Computed values

the reactant complex of the gas-phase protolysis BBr2NH2 + NH3 → BBr(NH2)2 + HBr, singlet
functional: PBE0-D3(BJ)//ωB97X-D3(BJ)
remark: not checked against measurements
enthalpy change from the free reactants at 298 K: -49.0 kJ mol⁻¹

Ge(100)-p(2×2) (clean, buckled dimers), surface Ge atom (bonded to 3 Ge, and to C and Al of the adsorbate; 0.4 Å below the adsorbate-free surface's top heavy atom) beside intact adsorbed AlMe3, adsorption density 0.78 nm⁻²
functional: PBEsol ΔSCF on r2SCAN+rVV10 geometries
remark: its lab check passed, but had no case like this; a 3p hole stands in for the 3d one; at best metastable, as a reacted form is lower
Ge 3d5/2 BE (vs. E_vac of the adsorbate-free surface, one-point calibration to experiment): 34.24 eV
Ge 3d5/2 CLS relative to the substrate component: 0.41 eV

ZrO2:(Al,Cl) in the polar Pca2₁ phase, 3.12% cation-site Al and 1.56% anion-site Cl, σ = 0, single SQS configuration, Zr31AlO63Cl
functional: DFT-HSE06
average clamped static dielectric constant: 25.3
static k value along the long a-axis at fixed strain: 20.5
εb at fixed strain (static): 27.2
static dielectric tensor component ε33 at fixed strain, with 3 along the polar axis c: 28.3

tungsten hemicarbide (W2C) in #162, Au solute, rich limits from the elemental reference phases or the onset of spontaneous vacancy formation, neglecting secondary compound phases
functional: PBEsol on r2SCAN geometries
remark: not checked against measurements
Q_int (equilibrium, W-rich, from the most stable site): 4.73 eV
Q_int (equilibrium, C-rich, from the most stable site): 4.84 eV

alpha-aluminum(III) oxide, complex formed by the copper interstitial and lanthanum at the aluminum position, charge +3, spin 1, about C1 symmetry, nucleus: La with 9 O at 2.12 to 2.89 Å, part of the defect, 4.09 Å from the atom with the most spin
functional: DFT-HSE06
remark: hardly checked against measurements for such a metal; the isotropic part lacks core polarization
¹³⁹La Fermi contact hyperfine coupling: 5.09 MHz
anisotropic HF constant b of ¹³⁹La (defined by A∥ = a + 2b): 2.97 MHz

monoclinic zirconium(IV) oxide, complex formed by tantalum at the zirconium position and chlorine at the oxygen position, most stable configuration of each charge state
functional: DD-r2SCAN
remark: the supercell may bias an open shell's anisotropy; not checked against measurements
lowest diagonal component of the elastic dipole tensor in its principal axes, for charge state +1 and a Fermi level at the valence band edge (positive if it swells the crystal): -5.7 eV
middle of the three eigenvalues of the elastic dipole P, charge state q = +1, Fermi level pinned at the VBM, P > 0 for expansion: 0.3 eV
maximum principal elastic dipole, charge +1, EF − E_VBM = 0 (positive for expansion): 17.1 eV

a-Ga-Zn-O (cation ratio Ga:Zn = 1:5), O atom (bonded to 1 Ga and 2 Zn at 1.83 to 1.96 Å), non-defective cell, melt-quench realization 5
functional: r2SCAN with semicore states
remark: such values missed their lab check; a learned potential made the glass
oxygen-17 quadrupolar coupling C_Q: 4.72 MHz

gaseous GaCl2(NMe2), name: dichloro(dimethylamido)gallium
functional: binary-encounter-Bethe (BEB) theory on G0W0 levels//ωB97X-D3(BJ)
remark: not checked against measurements
k_ion (Maxwellian electrons, kBT = 2 eV): 3.8e-16 m³/s
k_ion (Maxwellian electrons, kBT = 3 eV): 3.3e-15 m³/s
k_ion (Maxwellian electrons, kBT = 5 eV): 2.2e-14 m³/s
k_ion (Maxwellian electrons, kBT = 10 eV): 1.2e-13 m³/s

the reaction CH3CH2I* → C2H5* + I* on Ir(111) precovered with 1.9 (Cp) per nm², 1.61 nm² cell
functional: RPBE//rev-vdW-DF2
remark: the layer has a lower arrangement that the search missed; further bonds break past the saddle; the reactant is unbound in this method, so this means little
ETS − EIS, with the adsorbed reactant as initial state: 0.47 eV

2H-aluminium nitride, complex formed by an aluminum monovacancy and carbon at the nitrogen position, spin-polarized, total moment 1 μB at charge state -1 and 0 μB at charge state -2
functional: DD-r2SCAN
remark: one charge is never the lowest (negative U); a lower electronic state was found; such values missed their lab check
vertical emission energy for radiative capture of an electron by the defect in charge state -1: 2.89 eV
vertical defect-to-conduction-band transition energy, initial charge -2: 4.39 eV
Eem for hole capture at q = -2 (vertical, if radiative): 2.26 eV
vertical absorption energy for exciting a valence band electron to the defect at charge -1: 3.76 eV

La,Ti-codoped polar orthorhombic (Pca2_1) Hf0.5Zr0.5O2 with La on 12.5% and Ti on 6.25% of the cation sites and compensating vacancies on 3.12% of the O sites, no applied stress, random alloy modelled by one Hf13Zr13La4Ti2O62 SQS, single-domain, axis convention: 1 the longest axis, 3 parallel to P on the fluorite-referenced branch
functional: r2SCAN+rVV10
frozen-ion elastic constant C33: 414 GPa

Al in Fm-3m, kink in the B step (close-packed, with a triangular microfacet) on the (111) surface, unreconstructed, from the vicinal (13 15 7) surface with kinks 9.9 Å apart and terraces 8.2 Å wide, mean over the Al atoms with 9 neighbours within 3.41 Å
functional: DFT-PBEsol
outward relaxation perpendicular to the vicinal surface relative to the bulk-terminated position: 0.00 Å
mean bond strain with respect to the bulk crystal: -0.6 %

(111)-oriented CoSi2 with a bare surface ending in the atomic planes Si, Co, Si, C atom (bonded to 3 H and N) of intact adsorbed HNEtMe, adsorption density 0.91 nm⁻²
functional: r2SCAN on r2SCAN+rVV10 geometries
C Bader charge (ground state): 0.25 e
Bader charge on C in the core-hole state, including the charge of the hole: -0.83 e
core-hole-induced increase in the adsorbate's Bader electron count (overestimates CT): 0.33

rhodium aluminide (RhAl) in #221, sodium diffusion by exchange with a vacancy, Rh-substitutional, in a pair with V_Rh, rich limits at Δμi = 0 or zero vacancy formation energy, whichever is reached first, without other compounds
functional: optB86b-vdW on r2SCAN geometries
remark: the same calculation in r2SCAN missed its lab check; an upper bound; diffusion in real samples may be far faster
activation energy of diffusion with equilibrium vacancies, Rh-rich: 4.93 eV
activation energy of diffusion with equilibrium vacancies, Al-rich: 3.20 eV

rhodium monosilicide (RhSi) in #62, magnesium interstitial
functional: DFT-r2SCAN
remark: not checked against measurements; it pushes an atom of Si off its site
dissolution energy of Mg, referenced to bulk Mg: 2.81 eV

wurtzite gallium mononitride in #186, complex formed by phosphorus at the nitrogen position and iron at the gallium position, charge -1, spin 2, about Cs symmetry, nucleus: Ga with 4 N at 1.95 Å, 4.74 Å from the atom with the most spin
functional: PBEsol on HSE06 geometries
CQ(⁶⁹Ga): 0.64 MHz
net spin within the atom's Voronoi cell: 0.009 electrons

amorphous oxide with a metal composition of In:Ga:Zn = 10:1:1, In atom (bonded to 5 O; to 6 O without the defect; 2.96 Å from the defect) at interstitial H (charge -1; as a hydroxyl; nearest metals In at 2.3 Å, Zn at 2.4 Å, In at 2.5 Å, In at 2.7 Å and In at 2.9 Å)
functional: DFT-r2SCAN
remark: not checked against measurements; a learned potential made the glass; it may ionize in a larger cell; metals trap two of the electrons, and in HSE06 such forms are almost never as stable as charge +1; includes a lasting rearrangement of the glass; without the cell's charged background, about 0.2 eV higher per unit of positive charge; with the core hole its sign may differ
ΔEB(In 1s, initial state) with respect to the pristine-film In average: 0.02 eV
defect-induced initial-state shift in the In 1s binding energy of the same atom: 0.46 eV

β-Si3N4(0001) covered with NH2 (6.0 nm⁻²) and NH (6.0 nm⁻²), band of the antisymmetric N-H stretch of weakly hydrogen-bonded NH2 bonded to Si (one mode per cell) at the reacting site after the step N-H* + N-HfCl3* → (N)2HfCl2* + HCl (earlier: HfCl4 binds at N-H and loses Cl as HCl), lateral cell size 1.5 nm²
functional: rev-vdW-DF2
remark: not checked against measurements; the product may have lower forms
surface-normal component of the infrared intensity per cell: 5.0 km/mol

Al(acac)(CH3)(ads) → Al(acac)(ads) + CH3(ads) on Rh(100), acac: acetylacetonate
functional: optB88-vdW//rev-vdW-DF2
remark: the same calculation in rev-vdW-DF2 missed its lab check
ETS − EIS, with the adsorbed reactant as initial state: 0.84 eV

amorphous InGaZnO4 of low density (5.53 g/cm³), O atom (neighbours Zn at 1.96 Å (which has 4 O), In at 2.05 Å (6 O), In at 2.07 Å (6 O)), defect-free, quenched sample 8, 1 eV broadening, energy scale calibrated to ZnO's measured peak
functional: r2SCAN with half a core hole
remark: not checked against measurements; a learned potential made the glass
O K-edge absorption cross section at the 1st of 3 peaks: 1.12 Mb
O K-edge absorption cross section at the 2nd of 3 peaks: 0.88 Mb
O K-edge absorption cross section at the 3rd of 3 peaks: 0.87 Mb

reaction Al(Cp)* → Al* + (Cp)* on Al/Ru-terminated RuAl(110)
functional: harmonic transition-state theory on r2SCAN+rVV10//rev-vdW-DF2
remark: the same calculation in rev-vdW-DF2 missed its lab check on barriers; the slab's lower magnetic state isn't used
log10 of the reverse rate constant in s⁻¹ at 300 °C, per site at unit coverages: 6.2
log10 γ at 300 °C, γ = reaction probability per gas-surface collision: 0.0

amorphous oxide with a metal composition of In:Ga:Zn = 2:1:2, Ga atom (bonded to 4 O; 3.62 Å from the defect) at an O vacancy holding one H (charge -1; as H on metal; the missing O was bonded to 1 In, 1 Ga and 1 Zn; nearest metals Ga at 1.8 Å, Zn at 1.9 Å, Zn at 2.5 Å, In at 2.7 Å and Ga at 3.6 Å)
functional: DFT-r2SCAN
remark: not checked against measurements; a learned potential made the glass; it may ionize in a larger cell; metals trap two of the electrons, and in HSE06 such forms are almost never as stable as charge +1; without the cell's charged background, about 0.2 eV higher per unit of positive charge; with the core hole its sign may differ
ΔEB(Ga 1s, initial state) with respect to the pristine-film Ga average: 0.08 eV
defect-induced initial-state shift in the Ga 1s binding energy of the same atom: -0.01 eV

monoclinic hafnium(IV) oxide, complex formed by silicon at the hafnium position and calcium at the hafnium position, charge -1, spin 1/2, about C1 symmetry, nucleus: O with 1 Si at 1.73 Å, 1 Hf at 2.24 Å and 1 Ca at 2.78 Å, with the most spin
functional: DFT-HSE06
remark: this charge is never the stable one
¹⁷O A-tensor eigenvalue of smallest magnitude: 9.67 MHz
principal component of A(¹⁷O) with the second-largest magnitude: 10.1 MHz
largest-magnitude principal value of the ¹⁷O hyperfine tensor: -234 MHz
core-polarisation term of the isotropic ¹⁷O HFCC: 69.4 MHz

boron nitride (BN) in #216, complex formed by the hydrogen interstitial and a boron monovacancy, charge +1, spin 3/2, about C3v symmetry, nucleus: B with 4 N at 1.53 to 1.57 Å, 1.53 Å from the atom with the most spin, mean of 3 alike
functional: DFT-HSE06
remark: a state with opposed spins is lower; not HSE06's ground state; in a test radical the isotropic part was over 25% off the all-electron value
A(¹¹B) principal value (smallest in magnitude): -5.30 MHz
intermediate-magnitude principal value of A(¹¹B): -8.09 MHz
principal ¹¹B hyperfine coupling constant with the largest absolute value: -9.01 MHz
core-polarization contribution to the ¹¹B isotropic hyperfine coupling constant: 0.51 MHz

interstitial F in the Mo(111) subsurface, 1.9 F/nm², most stable site at depth ≤ 2.15 Å
functional: BEEF-vdW on rescaled rev-vdW-DF2 geometries
remark: the same calculation in rev-vdW-DF2 missed its lab check on pure metals
energy change on inserting one F atom into the solid from gaseous HF with evolution of ½ H2 gas (negative if energy is released): 3.59 eV
energy difference ΔE with respect to F at the surface adsorption site: 5.12 eV

amorphous MgSiO3, one Ar atom, at one cell's bottleneck, in a ring of 2 Mg, 4 Si and 6 O atoms, centred 1.75 Å from the nearest atom of the undisturbed glass, closest contact Ar to O 2.41 Å, at the transition state
functional: r2SCAN+rVV10
remark: a learned potential made the glass
atoms-in-molecules (AIM) charge on argon: -0.04 e
max. glass-atom displacement: 0.66 Å
strain energy of the glass network: 1.60 eV

a-In-Ga-O (cation ratio In:Ga = 3:1), O atom (bonded to 2 In and 1 Ga; 2.86 Å from the defect) at an O vacancy (charge 0; the missing O was bonded to 4 In; nearest metals In at 1.7 Å, In at 2.3 Å, In at 2.6 Å, In at 2.7 Å and Ga at 2.9 Å)
functional: DFT-r2SCAN
remark: such values missed their lab check; a learned potential made the glass; it may ionize in a larger cell
oxygen-17 quadrupolar coupling C_Q: 5.84 MHz
electric field gradient asymmetry parameter: 0.60

C-site N near the boundary between SiO2 and polar-face 4H-SiC, 3.9 Å into the 4H-SiC from interface 1, the Si face, (0001), of 4H-SiC against SiO2, at a site bonded to 4 Si, Fermi level at the VBM of 4H-SiC, against N2 molecules and graphite
functional: HISS
remark: one site in one model; a charge may be bound only by the small cell; not checked against measurements
defect formation energy E_f for q = 0: 0.88 eV

α-cristobalite SiO2(101) with 4.9 single silanols per nm², reaction O-SiH2(NEt2)* + H2O → O-SiH(NEt2)(OH)* + H2 (co-reactant's ligand exchange; following O-H* + SiH2(NEt2)2 → O-SiH2(NEt2)* + HNEt2; the grafted Si is bonded to one O of the surface), 1.63 nm² cell
functional: rev-vdW-DF2//r2SCAN+rVV10
remark: not checked against measurements; includes a rearrangement after desorption
ΔE_des (gaseous product): -0.51 eV

interstitial H near the interface of Al2O3 on 4H-SiC(0001), 0.4 Å into the amorphous Al2O3 from interface 2, the C face, (000-1), of 4H-SiC against Al2O3, bonded to 1 C at charge +1, bonded to 1 C at charge -1
functional: DFT-HSE06
remark: one site in one model; the H stays a proton, with its electrons on the stack's own atoms; this method missed its lab check
A_iso(C-13) at the site of maximum spin density, q = 0: 62.5 MHz

wurtzite GaN with 8.33% Sr and 8.33% Ge on the cation sublattice, zero stress, one Ga40Sr4Ge4N48 SQS supercell, coherent switching path through the planar layered-hexagonal structure
functional: DFT-PBEsol
remark: the same calculation in r2SCAN+rVV10 missed its lab check; real films switch at far lower fields
forward intrinsic coercive field (maximum-slope estimate from the switching path): 42.3 MV/cm
homogeneous-switching coercive field from the path's steepest slope, backward: 42.6 MV/cm

Dy2O3 in Ia-3, C on Dy's site, on the 24d site with 6 O neighbours at a mean 2.28 Å, in the growth that favours it most, with chemical potentials relative to the elements of 0 eV for C and -5.59 eV for Dy
functional: r2SCAN with HSE06 band edges
remark: the guest's 4f shell is frozen; not checked against measurements
defect formation energy of the +1 charge state for EF at the valence band edge: 0.52 eV